Computed values

compound	case	theory	interatomic distance between bonded Cu and H atoms [angstrom]	shortest Cu–Cu bond length [angstrom]	longest Cu–Cu bond length [angstrom]	length of the Cu-Si bond to the adsorbed species [angstrom]
adsorbate-free Cu (111) facet	surface Cu atom (bonded to H and 9 Cu, and to Si of the adsorbate; level with the adsorbate-free surface's top heavy atom; one of 2 alike) beside intact adsorbed SiH3(NMe2), coverage 1.14 per nm²	r2SCAN+rVV10	1.63	2.50	2.62	2.32